Q: What does r2SCAN give for FePd9Bi2 in P4/mmm?
A: The average Bader charge of Fe is 0.84 e, the average Bader charge of Pd is -0.24 e and the average Bader charge of Bi is 0.68 e.

Q: What does r2SCAN give for Sr2AgBiO6 in P21/c?
A: The average Bader charge of Ag is 1.17 e, the average Bader charge of Sr is 1.63 e, the average Bader charge of Bi is 2.54 e and the average Bader charge of O is -1.16 e.

Task: estimate the r2SCAN result for ordered W0.8Mo0.2 in I4/m.
Answer: average Bader charge of W -0.03 e and average Bader charge of Mo 0.13 e

Q: What does r2SCAN give for Sr2Pt3Al8 in P42/nmc?
A: The average Bader charge of Sr is 1.29 e, the average Bader charge of Pt is -4.30 e and the average Bader charge of Al is 1.29 e.